With HSE06, we obtain for the (Si_In–Si_Ga) defect complex in CuAu-I ordered In0.5Ga0.5As in P-4m2 (ordered alloy) (remark: Si_Ga–Si_In(+2) can rearrange into a lower defect) a net spin moment (charge +2) of 0 μB.
Calculations on the (H_i–Mg_C) defect complex in diamond (carbon) with HSE06 yield a net spin moment (charge +1) of 2 μB, a net spin moment (charge 0) of 1 μB and a net spin moment (charge -1) of 0 μB.
Calculations on C on O's site next to a vacancy of O in α-quartz SiO2 in P3221 with HSE06 (remark: C_O–v_O(-1) has rearranged away from the named sites) yield a net spin moment (charge -1) of 1 μB.
With HSE06, we obtain for the (Ta_Hf–Al_Hf) defect complex in o-hafnia in Pca21 (remark: some electrons of Al_Hf–Ta_Hf(-4) may be the host's own; Al_Hf–Ta_Hf(-4) may not be converged) a net spin moment (charge -4) of 0 μB.
With HSE06, we obtain for the (Mg_Al–Hf_Al) defect complex in aluminum nitride (AlN) a net spin moment (charge +1) of 1 μB, a net spin moment (charge 0) of 0 μB and a net spin moment (charge -1) of 1 μB.
Calculations on C on N's site next to a vacancy of Ga in wurtzite GaN in P63mc with HSE06 (remark: C_N–v_Ga(+4) can rearrange into a lower defect; C_N–v_Ga can rearrange into a lower defect) yield a net spin moment (charge +4) of 0 μB.
With HSE06, we obtain for the (H_i–Al_Si) defect complex in 3C-silicon carbide in F-43m a net spin moment (charge 0) of 0 μB.
With HSE06, we obtain for Sn on Ga's site next to a vacancy of O in InGaZnO4 in P2/m (an ordered alloy) a net spin moment (charge +3) of 0 μB and a net spin moment (charge +1) of 0 μB.
Calculations on the (O_i–Si_Hf) defect complex in ordered Hf0.5Zr0.5O2 in Pc (ordered alloy) with HSE06 yield a net spin moment (charge +2) of 0 μB, a net spin moment (charge 0) of 0 μB and a net spin moment (charge -2) of 0 μB.
Calculations on the (Y_Zr–Mg_Zr) defect complex in monoclinic zirconium dioxide with HSE06 (remark: the host may rearrange around Mg_Zr–Y_Zr(+1)) yield a net spin moment (charge +1) of 2 μB.
With HSE06, we obtain for the (Li_i–N_As) defect complex in gallium arsenide (GaAs) (remark: the host may rearrange around N_As–Li_i(-1)) a net spin moment (charge -1) of 0 μB.
Calculations on the (Y_Al–Si_Al) defect complex in α-aluminum oxide with HSE06 (remark: Si_Al–Y_Al(-3) may not be converged; some electrons of Si_Al–Y_Al(-3) may be the host's own) yield a net spin moment (charge -3) of 0 μB.
With HSE06, we obtain for the (N_O–Ag_Zn) defect complex in zinc oxide (ZnO) a net spin moment (charge +3) of 1 μB, a net spin moment (charge +2) of 2 μB, a net spin moment (charge 0) of 2 μB and a net spin moment (charge -1) of 1 μB.
Calculations on the (C_N–Al_Si) defect complex in β-silicon nitride with HSE06 yield a net spin moment (charge +1) of 1 μB, a net spin moment (charge 0) of 0 μB, a net spin moment (charge -1) of 1 μB and a net spin moment (charge -2) of 0 μB.
Calculations on H_i in hexagonal germania with HSE06 (remark: the host may rearrange around H_i(-1)) yield a net spin moment (charge -1) of 0 μB.
With HSE06, we obtain for the (F_i–F_i) defect complex in zinc-blende Si0.5Ge0.5 (ordered alloy) (remark: F_i–F_i(0) can rearrange into a lower defect) a net spin moment (charge 0) of 0 μB.
Calculations on Be on Ga's site next to interstitial H in β-Ga2O3 in C2/m with HSE06 yield a net spin moment (charge +1) of 1 μB and a net spin moment (charge 0) of 0 μB.
Calculations on the (Va_Zn–Cl_S) defect complex in zinc-blende ZnS in F-43m with HSE06 yield a net spin moment (charge -1) of 0 μB.
Calculations on B on N's site next to Be on B's site in h-BN in P63/mmc with HSE06 (remark: B_N–Be_B(+3) may not be converged) yield a net spin moment (charge +3) of 0 μB.
With HSE06, we obtain for the (Va_Si–Va_O) defect complex in zircon-type ZrSiO4 (remark: v_O–v_Si(+2) can rearrange into a lower defect; the host may rearrange around v_O–v_Si(+2); v_O–v_Si can rearrange into a lower defect) a net spin moment (charge +2) of 2 μB.
Calculations on Al on Si's site in diamond cubic Si in Fd-3m with HSE06 yield a net spin moment (charge -1) of 0 μB.
With HSE06, we obtain for S on P's site next to Te on P's site in zinc-blende GaP in F-43m a net spin moment (charge +2) of 0 μB.
With HSE06, we obtain for the (N_Te–Al_Zn) defect complex in zinc telluride (ZnTe) a net spin moment (charge 0) of 0 μB.
With HSE06, we obtain for C on O's site next to Hf on In's site in bixbyite In2O3 in Ia-3 (remark: C_O–Hf_In(+7) may not be converged) a net spin moment (charge +7) of 0 μB.